Simulation summary

Calculations on Ag₇Te in Fm-3m with DFT-r2SCAN yield a mean Bader charge on silver atoms of 0.01 e and a mean Bader charge on tellurium atoms of -0.09 e.

With DFT-r2SCAN, we obtain for YMgCo₂Ni₂ in Imm2 a mean Bader charge on yttrium atoms of 1.52 e, a mean Bader charge on magnesium atoms of 1.54 e, a mean Bader charge on cobalt atoms of -0.64 e and a mean Bader charge on nickel atoms of -0.88 e.